First-principles data

Cu2SiS3 (Cmc21), temperature: 600, carriers: holes, doping: 19
functional: r2SCAN
AMSET p-type PF_best/PF_worst at 600 K and the optimal doping for the best axis: 2.8
maximum p-type thermoelectric figure of merit at 600 K (assumed κ_L): 0.57
hole deformation potential: 1.8 eV
optical dielectric constant (AMSET input): 7.9